We ran DFT (r2SCAN) on Ta on the Al site at the Σ3 (112)[1-10] symmetric tilt grain boundary of CsCl-type NiAl (4.98 solute atoms per nm²) and found that its shortest Ta-Ni distance is 2.47 Å, its shortest Ta-Al distance is 2.87 Å and its expansion normal to the boundary, relative to the clean one is 0.12 Å.